DFT results

* orthorhombic Ag<sub>2</sub>SSe<sub>2</sub>Te (Cmc2<sub>1</sub>): r²SCAN+rVV10 calculated band gap 1.4 eV
* Ta2PtSe4S2 (C2/m): HSE06 hybrid DFT calculated band gap 0.0 eV
* tetragonal Be<sub>12</sub>Ta (I4/mmm): r2SCAN meta-GGA calculated band gap 0.0 eV; vs experimental value: band gap 0 eV (metallic, no gap)
* triclinic Cl<sub>8</sub>Cu<sub>2</sub>NaU (P-1): r²SCAN+U calculated band gap 0.4 eV
* tetragonal Cs<sub>4</sub>CuKO<sub>2</sub>S (P4/mmm): HSE06 hybrid DFT calculated band gap 2.2 eV
* Ba2Mg4GaSi3 (P-4m2): r2SCAN meta-GGA calculated band gap 0.0 eV
* β-Cs<sub>2</sub>I<sub>4</sub>O<sub>11</sub>: HSE06 hybrid DFT calculated band gap 4.3 eV
* Zn4P6N12S (I-43m): GW (G₀W₀@r²SCAN) calculated band gap 6.3 eV
* monoclinic C<sub>16</sub>H<sub>12</sub>CoN<sub>2</sub>O<sub>6</sub> (P2<sub>1</sub>/c): r²SCAN+rVV10 calculated band gap 1.7 eV
* monoclinic Cl<sub>8</sub>KPu<sub>2</sub>Tl (P2/m): HSE06 hybrid DFT calculated band gap 3.0 eV
* RbCr2Se4 (C2/m): HSE06 hybrid DFT calculated band gap 0.0 eV
* SrAg2SiSe3S (P1): HSE06 hybrid DFT calculated band gap 1.1 eV